Simulation summary

| Formula | Space group | Case | Method | Remark | Highest Γ-point phonon frequency [cm^-1] |
|---|---|---|---|---|---|
| TiPd₇ | I4/mmm, No. 139 | (100) in-plane biaxial strain of +2.4% | EAM (force field) | without LO-TO splitting | 250 |
| Cu₃Sn₄ | C2/m, No. 12 | - | GGA-PBEsol | without LO-TO splitting | 188 |
| ordered AlP₀.₆Sb₀.₄ | Imm2, No. 44 | - | r²SCAN | without LO-TO splitting | 435 |
| AsSI | P21/m | - | PBEsol+D3 | without LO-TO splitting | 309 |